Computed values

## InO₃Sc in P6₃/mmc
r²SCAN results
bulk-to-shear modulus ratio: 2.63
longitudinal sound velocity vL: 6.92 km/s
vt: 3.47 km/s
average sound velocity: 3.90 km/s
ΘD: 496 K
glass limit of κ_lat: 1.4 W/mK

## NiSi₃Sm in Cmmm
r²SCAN results
ε2 at 3 eV excluding the intraband (Drude) term: 16
ε2 at 5 eV excluding the intraband (Drude) term: 12

## Mg13Ga3 in Amm2
r²SCAN results
resistivity–mean free path product along the worst axis: 19.9 ×10⁻¹⁶ Ω m²

## CaMg6Al in Amm2
r²SCAN results
remark: elastically unstable
elastic constant C11: 69.0 GPa
elastic constant C12: 15.4 GPa
elastic constant C13: 25.9 GPa
elastic constant C22: 74.1 GPa
elastic constant C23: 31.4 GPa
elastic constant C33: 51.2 GPa

## Hf4RhIr3 in I4/mmm
r²SCAN results
reflectivity (450 nm): 35 %
reflectivity (550 nm): 43 %
reflectivity (633 nm): 53 %
reflectivity (650 nm): 54 %

## Bi₂PTeY₄ in P2/m
r2SCAN+rVV10 results
reflectivity (450 nm): 38 %
reflectivity (550 nm): 33 %
reflectivity (633 nm): 34 %
reflectivity (650 nm): 35 %

## Cs2TeO4 in Pnma
r²SCAN results
zz component of the Te electric-field-gradient tensor in its principal axis system: -1.34 ×10²¹ V/m²
asymmetry parameter of the electric field gradient at Te: 0.97

## La₂Se₃ (lanthanum(III) selenide) in P2₁/m
r2SCAN+rVV10 shifted to the HSE06 gap results
theoretical offset of the absorption onset above the band gap: 0.57 eV
photon energy at which the direct absorption coefficient reaches 10 μm⁻¹: 2.95 eV
direct contribution to the absorption coefficient at 589 nm: 1.2 per μm
η_max of an ideal 0.5 μm thick solar cell (direct transitions only): 15.2 %